alpha-Al2O3 in R-3c, Hf on Al's site next to interstitial H, charge -2, atom: Al with 3 O at 1.79 to 1.84 Å, 2.1 Å from the defect by HSE06 ΔSCF on r²SCAN geometries (remark: such values missed their lab check, which had only other elements) → Al 2p core-level binding energy shift from the defect-free crystal -2.58 eV